We ran HSE on the (010) facet of K2BaCd2Te4 (potassium barium cadmium telluride) in C2/m (6.9 Å thick film) and found that its electron affinity χ is 2.88 eV.
When a freestanding sheet of CrPO5 in P4/n (number of layers: 2) is calculated with rVV10, the electron affinity χ is 5.97 eV.
We ran HSE on the (100) facet of RbSnCl3 (rubidium tin chloride) in P21/m (22.0 Å thick film) and found that its electron affinity χ is 2.30 eV.
When the (010) facet of Zn2HfO4 (zinc hafnium oxide) in Pbam (14.4 Å thick film) is calculated with GGA-PBEsol, the electron affinity χ is 3.33 eV.
When the (100) facet of Ba2ZnBi2 intermetallic in Cmc21 (9.7 Å thick film) is calculated with DFT-LDA, the electron affinity χ is 3.36 eV.
We ran HLE16 on the (010) surface of In2GaAlSe6 in C2/c (8.2 Å film) and found that its electron affinity χ is 5.99 eV.
We ran GGA-PBEsol on the (10-11) facet of Li2SrAg2P2 (lithium strontium silver phosphide) in R-3m (3.7 Å thick film) and found that its electron affinity χ is 3.16 eV.
We ran GGA-PBEsol on the (100) facet of Sc3AuO6 (scandium gold oxide) in P-1 (6.4 Å thick film) and found that its electron affinity χ is 3.70 eV.
We ran DFT-LDA on the (100) surface of AuAsO3 in C2/m (4.8 Å film) and found that its electron affinity χ is 5.36 eV.
When the (100) surface of BaCrO4 in Pnma (13.5 Å film) is calculated with r²SCAN, the electron affinity χ is 2.95 eV.
We ran HSE on the (11-20) facet of Cd2ZnSe3 (cadmium zinc selenide) in P3m1 (8.4 Å thick film) and found that its electron affinity χ is 3.92 eV.
We ran HSE03 on the (110) facet of Cs2WBr6 (cesium tungsten bromide) in Fm-3m (11.2 Å thick film) (remark: doubtful) and found that its electron affinity χ is 4.39 eV.
When In3Al2P3Sb2 (010) in Cm (8.4 Å thick film) is calculated with r²SCAN, the electron affinity χ is 3.92 eV.
We ran r²SCAN on the (010) surface of AcCN2F in P21/m (10.3 Å film) and found that its electron affinity χ is 0.79 eV.
When a thin (110)-oriented layer of MgSbSe2Br (roughly 11 angstroms thick, using the ordered phase's crystallographic axes, outermost bromine atoms replaced by iodine) is calculated with WC, the electron affinity χ is 4.18 eV.
We ran rev-vdW-DF2 on the (001) facet of LiO2 (lithium oxide) in Pa-3 (9.6 Å thick film) and found that its electron affinity χ is 4.87 eV.
When the (001) surface of Pb5Sn2Se7 in C2/m (9.5 Å film) is calculated with r²SCAN, the electron affinity χ is 3.96 eV.
When CsAuSe2S (001) in C2/c (10.6 Å thick film) is calculated with MS0, the electron affinity χ is 3.01 eV.
When the (010) surface of Ba3Cu2O5 in Immm (4.0 Å film) is calculated with GGA-PBEsol, the electron affinity χ is 3.18 eV.
We ran N12 on Sc2CS (11-20) in P63/mmc (5.1 Å thick film) and found that its electron affinity χ is 3.29 eV.
We ran r²SCAN on LaBiO2Se (010) in P21/m (4.1 Å thick film) and found that its electron affinity χ is 1.97 eV.
We ran DFT-LDA on the (0001) facet of SrAg2S2 (strontium silver sulfide) in P-3m1 (13.8 Å thick film) and found that its electron affinity χ is 4.34 eV.
We ran HSEsol on BeCd2SeTe2 (010) in Imm2 (4.3 Å thick film) and found that its electron affinity χ is 2.99 eV.
When InAl3PAs3 (11-20) in R3m (8.1 Å thick film) is calculated with HISS, the electron affinity χ is 3.94 eV.